Simulation summary

With DFT-r2SCAN, we obtain for Ag substituting for Cu at the coincidence interface of Al-terminated θ-CuAl2(001) with TiN(001) (one solute atom per 0.72 nm², matched at 1:4 surface cells, rotated by 0°, TiN strained by 0.3% and 0.3%) (remark: not checked against measurements; an idealized interface, with no sites tried inside the TiN) an E_seg at the TiN fracture surface vs. a bulk CuAl2 substitutional site (negative = bound) of 1.81 eV.
Calculations on Ru_Cu at the Al-terminated θ-CuAl2(001)/N-terminated WC-type TaN(0001) coincidence interface (1 solute per 1.08 nm², 3:15 surface unit cell match, twist angle 15°, TaN strain 0.1% and -3.7%) with DFT-r2SCAN (remark: not checked against measurements; an idealized interface, with no sites tried inside the TaN; the fracture surfaces are metastable; the conductor would break within itself first) yield a free surface segregation energy, bulk CuAl2 substitutional site → CuAl2 fracture surface (negative when surface-bound) of -0.68 eV.